[r2SCAN meta-GGA] cubic thallium manganese chloride: isotropic Young's modulus = 49.9 GPa, elastic constant C11 = 67.7 GPa, elastic constant C12 = 25.2 GPa, elastic constant C13 = 25.2 GPa, elastic constant C33 = 67.7 GPa, elastic constant C44 = 18.2 GPa
[optB86b-vdW, Reuss's bound, as under hydrostatic pressure] BaMgF4 in Cmc21: bulk modulus = 56 GPa [lab value: bulk modulus 60.65 GPa (orthorhombic, 293 K, adiabatic, Hill average of single-crystal constants, ultrasonic pulse)]
[rev-vdW-DF2] CsCu2I3 in Cmcm: computed band gap = 1.8 eV
[r²SCAN+rVV10] C54 titanium disilicide in Fddd: elastic constant C33 = 435 GPa, elastic constant C44 = 79.3 GPa, elastic constant C66 = 125 GPa
[HSE06 hybrid DFT] tetragonal yttrium lithium fluoride: computed least direct gap = 10.29 eV [lab value: optical gap 10.5 eV (host band transition energy)]
[HSEsol] ytterbium silver germanide (YbAgGe) in P-62m: bulk modulus = 70 GPa
[RPBE] potassium ferrite (KFeO2) in Pbca (remark: in its own antiferromagnetic order): net moment = 0.0 μB per atom
[rVV10] C15 lanthanum dialuminide: energy of formation = -0.5 eV per atom [lab value: formation enthalpy -36 kcal/mol (298 K)]